compound; system; functional; remark; reaction energy of the conversion [eV]
clean bixbyite Sc2O3(111); reaction Sc* + Ga(CH3)3(g) → [1 Ga in Sc's place]* + Sc(CH3)3(g) at a top Sc atom (originally bonded to 5 O), 1.67 nm² cell; ωB97M-V//r²SCAN+rVV10; not checked against measurements; 5.29
bare rutile TiO2(110); reaction Ti* + 2 In(CH3)3(g) → [2 In in Ti's place, with 2 CH3 adsorbed]* + Ti(CH3)4(g) at a top Ti atom (originally bonded to 5 O), 1.15 nm² cell; r²SCAN+rVV10; "not checked against measurements; a state may be metastable; sensitive to the slab's thickness; the new atom lies far from the old one's site"; 1.27
adsorbate-free m-ZrO2(-111); reaction Zr* + 2 Al(C2H5)3(g) → [2 Al in Zr's place, with 2 C2H5 adsorbed]* + Zr(C2H5)4(g) at a top Zr atom (originally bonded to 6 O), 1.33 nm² cell; RPBE//r²SCAN+rVV10; "not checked against measurements; a state may be metastable"; 0.91
adsorbate-free MnO(100); reaction Mn* + NbF5(g) → [1 Nb in Mn's place, with 3 F adsorbed]* + MnF2(g) at a top Mn atom (originally bonded to 5 O), 1.35 nm² cell; HSE06-D3(BJ)//r²SCAN+rVV10; not checked against measurements; -0.25
adsorbate-free CoO(100); reaction Co* + TiF4(g) → [1 Ti in Co's place, with 2 F adsorbed]* + CoF2(g) at a top Co atom (originally bonded to 5 O), 1.42 nm² cell; RPBE//r²SCAN+rVV10; "not checked against measurements; its electronic state is in doubt"; 1.47
amorphous SiO2 with a free OH coverage of 1.4 per nm²; reaction Si* + 2 BF3(g) → [2 B in Si's place, with 2 F adsorbed]* + SiF4(g) at a top Si atom (originally bonded to 4 O), 1.45 nm² cell; HSE06-D3(BJ)//r²SCAN+rVV10; "not checked against measurements; a state may be metastable; one patch of a glass that a learned potential made; the site is in a strained three-membered ring; the surface is metastable, as it has a lower form"; -2.37
adsorbate-free Cu2O(111); reaction Cu* + ZrCl4(g) → [1 Zr in Cu's place, with 3 Cl adsorbed]* + CuCl(g) at a top Cu atom (originally bonded to 1 O), 1.24 nm² cell; HSE06-D3(BJ)//r²SCAN+rVV10; "not checked against measurements; a state may be metastable"; -2.16